Simulation summary

Compound & System & Method & Remark & Result \\
\hline
indium gallium oxide (amorphous, 1 In per 1 Ga) & O atom (bonded to 1 In and 2 Ga; 2.74 Å from the defect) (the higher in coupling of 2 such) at an O vacancy (charge 0; the missing O was bonded to 1 In and 2 Ga; nearest metals Ga at 1.5 Å, Ga at 1.6 Å, In at 2.3 Å, In at 3.5 Å and Ga at 3.6 Å) & LAK on r²SCAN geometries & such values missed their lab check; a learned potential made the glass; includes a lasting rearrangement of the glass & ¹⁷O C_Q 5.42 MHz \\
amorphous Ga2O3 & O atom (bonded to 3 Ga; 3.51 Å from the defect) at an O vacancy holding one H (charge +1; as H on metal; the missing O was bonded to 3 Ga; nearest metals Ga at 1.9 Å, Ga at 2.2 Å, Ga at 2.3 Å, Ga at 3.3 Å and Ga at 3.7 Å) & DFT-r2SCAN & such values missed their lab check; a learned potential made the glass & ¹⁷O C_Q 6.32 MHz; EFG tensor asymmetry 0.21 \\
In-Ga-Zn oxide (amorphous, 3:1:2 metal atomic ratio) & O atom (bonded to 2 In, 1 Ga and 1 Zn; 2.87 Å from the defect) at an O vacancy holding one H (charge +1; as H on metal; the missing O was bonded to 3 In; nearest metals In at 2.0 Å, In at 2.0 Å, In at 2.2 Å, Ga at 3.5 Å and Zn at 3.7 Å) & LAK on r²SCAN geometries & such values missed their lab check; a learned potential made the glass & ¹⁷O C_Q 2.67 MHz \\
amorphous InGaZnO4 & O atom (neighbours Ga at 1.89 Å (which has 4 O), Zn at 2.11 Å (5 O), In at 2.15 Å (5 O), In at 2.54 Å (6 O); 2.41 Å from the defect) at interstitial H (charge -1; as H on metal; nearest metals Zn at 1.8 Å, Ga at 1.8 Å, In at 2.1 Å, In at 2.7 Å and Zn at 3.1 Å) & DFT-r2SCAN & such values missed their lab check; a learned potential made the glass; usually not the lowest form at this charge; the sign means little, as η is near 1 & ¹⁷O C_Q 3.78 MHz; EFG tensor asymmetry 0.85 \\
amorphous In-Ga-Zn oxide (In:Ga:Zn = 4:1:1) & O atom (bonded to 3 In and 1 Ga; 3.82 Å from the defect) at interstitial H (charge -1; as a hydroxyl; nearest metals In at 2.3 Å, Zn at 2.4 Å, In at 2.6 Å, In at 2.7 Å and In at 3.4 Å) & HSE06 on r²SCAN geometries & such values missed their lab check; a learned potential made the glass; it may ionize in a larger cell; metals trap two of the electrons, and in HSE06 such forms are almost never as stable as charge +1; includes a lasting rearrangement of the glass & ¹⁷O C_Q 2.86 MHz \\
amorphous In-Ga-Zn oxide (In:Ga:Zn = 2:1:1) & O atom (bonded to 2 In, 1 Ga and 1 Zn; 2.91 Å from the defect) at interstitial H (charge -1; as H on metal; nearest metals Zn at 1.7 Å, Zn at 1.8 Å, In at 2.1 Å, In at 3.1 Å and In at 3.3 Å) & LAK on r²SCAN geometries & such values missed their lab check; a learned potential made the glass; usually not the lowest form at this charge & ¹⁷O C_Q 2.18 MHz \\
amorphous In-Ga-Zn oxide (In:Ga:Zn = 5:1:3) & O atom (bonded to 4 In; 2.85 Å from the defect) at an O vacancy (charge +2; the missing O was bonded to 2 In and 1 Zn; nearest metals Zn at 2.0 Å, In at 2.4 Å, In at 2.5 Å, In at 3.4 Å and In at 3.5 Å) & DFT-r2SCAN & such values missed their lab check; a learned potential made the glass & ¹⁷O C_Q -2.76 MHz; EFG tensor asymmetry 0.76 \\
amorphous In2O3 & O atom (bonded to 4 In at 2.10 to 2.30 Å), defect-free, quenched sample 4 & DFT-r2SCAN & such values missed their lab check; a learned potential made the glass & ¹⁷O C_Q 2.16 MHz; EFG tensor asymmetry 0.22 \\
amorphous In-Ga-Zn oxide (In:Ga:Zn = 4:2:3) & O atom (bonded to 1 In and 2 Ga; 3.54 Å from the defect) at an O vacancy holding one H (charge -1; as H on metal; the missing O was bonded to 3 In; nearest metals In at 1.4 Å, In at 2.1 Å, In at 2.3 Å, Zn at 2.9 Å and Zn at 3.3 Å) & LAK on r²SCAN geometries & such values missed their lab check; a learned potential made the glass; it may ionize in a larger cell; metals trap two of the electrons, and in HSE06 such forms are almost never as stable as charge +1 & ¹⁷O C_Q 5.01 MHz \\
In-Ga-Zn oxide (amorphous, 2:2:1 metal atomic ratio) & O atom (bonded to 2 In and 1 Ga at 1.83 to 2.22 Å), defect-free, quenched sample 3 & HSE06 on r²SCAN geometries & such values missed their lab check; a learned potential made the glass & ¹⁷O C_Q 4.05 MHz \\
In-Ga-Zn oxide (amorphous, 2:1:2 metal atomic ratio) & O atom (bonded to 2 In and 2 Zn; 2.47 Å from the defect) at an O vacancy holding two H (charge 0; as two H on metals; the missing O was bonded to 3 In and 1 Ga; nearest metals Ga at 1.9 Å, In at 2.3 Å, In at 2.6 Å, In at 2.6 Å and Ga at 3.3 Å) & HSE06 on r²SCAN geometries & such values missed their lab check; a learned potential made the glass; the sign means little, as η is near 1 & ¹⁷O C_Q 2.18 MHz \\
amorphous In-Ga-Zn oxide (In:Ga:Zn = 1:3:2) & O atom (bonded to 1 In, 1 Ga and 2 Zn; 3.44 Å from the defect) at an O vacancy (charge 0; the missing O was bonded to 2 Ga and 1 Zn; nearest metals Ga at 1.6 Å, Ga at 1.7 Å, Zn at 1.8 Å, Ga at 3.7 Å and Zn at 3.9 Å) & LAK on r²SCAN geometries & such values missed their lab check; a learned potential made the glass & ¹⁷O C_Q -1.59 MHz \\
amorphous In-Ga oxide (In:Ga = 1:5) & O atom (bonded to 3 Ga at 1.88 to 2.05 Å), defect-free, quenched sample 1 & r²SCAN with semicore states & such values missed their lab check; a learned potential made the glass & ¹⁷O C_Q 3.07 MHz \\
indium zinc oxide (amorphous, 5 In per 1 Zn) & O atom (bonded to 4 In at 2.09 to 2.36 Å), defect-free, quenched sample 1 & DFT-r2SCAN & such values missed their lab check; a learned potential made the glass & ¹⁷O C_Q 2.20 MHz; EFG tensor asymmetry 0.79 \\
In-Ga-Zn oxide (amorphous, 1:3:6 metal atomic ratio) & O atom (bonded to 1 In and 3 Zn at 1.92 to 2.12 Å), defect-free, quenched sample 3 & DFT-r2SCAN & such values missed their lab check; a learned potential made the glass & ¹⁷O C_Q 2.99 MHz; EFG tensor asymmetry 0.41 \\
indium gallium oxide (amorphous, 3 In per 1 Ga) & O atom (of a hydroxyl; neighbours Ga at 1.86 Å (which has 4 O), In at 2.19 Å (6 O); H at 0.992 Å; 0.99 Å from the defect) at an O vacancy holding two H (charge +2; as one H on metal and a hydroxyl; the missing O was bonded to 1 In and 2 Ga; nearest metals Ga at 1.7 Å, Ga at 2.2 Å, In at 2.4 Å, In at 3.2 Å and Ga at 3.4 Å) & LAK on r²SCAN geometries & such values missed their lab check; a learned potential made the glass; includes a lasting rearrangement of the glass; the sign means little, as η is near 1 & ¹⁷O C_Q 5.12 MHz; EFG tensor asymmetry 0.91 \\